We ran r2SCAN+rVV10 on r2SCAN geometries on one impact of a neutral 25 eV Kr atom on Si(100)-(2×1):H with one H per dimer Si atom (polar angle 0°, aim 0.1 Å from highest Si, trajectory clearing H at 1.4 Å above the top by 0.58 Å and Si at the top by 0.10 Å, T_slab = 0 K, at F_max on the projectile) (remark: not checked against measurements; one trajectory, not a mean) and found that its potential energy relative to the slab at rest and the projectile at infinity is 8.54 eV.